Computed values

| Crystal | Symmetry | System | Functional | Result |
|---|---|---|---|---|
| TaPd6Ni2 | C2/m | - | r2SCAN | density 12.16 g/cm³; mean distance to the nearest neighbour 2.660 Å; lattice constant a 8.611 Å; lattice constant b 3.856 Å; lattice constant c 8.116 Å; β of the conventional cell 108.3 ° |
| LiLuO2 | #194 | - | WC | energy of formation -2.84 eV per atom |
| Zr3CP | Cmcm | - | r²SCAN-L | density of states within about 0.2 eV of the Fermi level 0.418 states/eV per atom |
| ScInCS | P2/m | +1.5% uniaxial strain along [001] | r2SCAN | lattice constant a 6.074 Å; lattice constant b 3.503 Å; lattice constant c 6.495 Å; density 5.214 g/cm³; mean distance to the nearest neighbour 2.424 Å; shortest distance from S to its first shell of neighbours 2.677 Å |
| Ni4W3 | #139 | - | r2SCAN | density 14.54 g/cm³; mean distance to the nearest neighbour 2.529 Å; lattice constant a 3.110 Å; lattice constant c 18.57 Å; mean distance from the W site to its first shell of neighbours 2.723 Å |
| W2Ru5Ni | Amm2 | +1% biaxial strain in the (001) plane | PBEsol | volume 13.7 Å³ per atom |
| CoTaSc2 | #44 | +1% equibiaxial strain in (010) | r²SCAN-L | density of states within about 0.2 eV of the Fermi level 0.825 states/eV per atom; mean Fermi velocity 2.733 10⁵ m/s |
| CrCu2Cs2Te4 | #12 | - | PET-OMat-S (machine-learned potential) | volume 30.8 Å³ per atom |